A-type La2O3, nitrogen-silicon pair (NO–SiLa), charge -2, at a 6-fold site of O, C1 but nearly Cs symmetry, local vibrational mode: the highest of 3, mainly a stretch of Si-N; r2SCAN meta-GGA; fraction of the mode's kinetic energy localized on the defect's N atom 0.72; fraction of the mode's kinetic energy localized on the defect's Si atom 0.15; kinetic energy distribution (KED) fraction for the more strongly contributing of 2 O atoms located 1.76 Å from the defect Si 0.04; fraction of the mode's kinetic energy on an O atom 1.76 Å from the defect's Si (smaller fraction of 2 such atoms) 0.03; inclination to the c axis of the motion of the nitrogen atom in the defect 58 deg